the cesium rubidium fluoride CsRbF2 (space group P4/mmm) was studied in PBE+D3, where its bulk modulus equals 24 GPa.

Within PET-MAD-S 1.6 (machine-learned potential), the potassium yttrium fluoride KYF4 (space group R-3m) is found to have an energy of formation of -4.03 eV per atom.

Within PBEsol, alpha-LiAlO2 (space group R-3m) is found to have a calculated band gap of 6.36 eV.

Sr2RuNbO6 (space group P4/mmm) (+3% biaxial strain in the (001) plane) was studied in MACE-MPA-0 (machine-learned potential), where its volume equals 13.8 Å³ per atom.